{"formula": "Pd2Cu9Au2Zn3Sb2", "sg": "I4/mmm", "case": "(001) surface, slab: large", "xc": "RPBE", "ΔE_S (RPBE) [eV]": 0.37}